Calculated properties

| Formula | Space group | Theory | Result |
|---|---|---|---|
| Ba8Bi3AsBr4 | R-3m | r2SCAN+rVV10 | E above hull 47 meV/atom; cohesive energy E$_{c}$ 3.89 eV atom⁻¹; theoretical density 5.32 g/cm³; DFT+SOC formation energy -1.734 eV atom⁻¹ |
| Y3SnTe2 | Immm | r2SCAN+rVV10 | electric field gradient V$_{zz}$ at Sn 3.74 ×10²¹ V/m²; asymmetry parameter η of the Sn EFG tensor 0.59; electric field gradient V$_{zz}$ at Te -2.76 ×10²¹ V/m²; asymmetry parameter η of the Te EFG tensor 0.44 |
| NdCo2Ge2 | I4/mmm | r2SCAN | CIELAB lightness L* 72; CIE a* -2; CIELAB b* (+ yellow, − blue) 4; C* 4 |
| C8H8CdN6S2 | P21/c | r2SCAN+rVV10 | ΔE(VB1–VB2) 0.02 eV |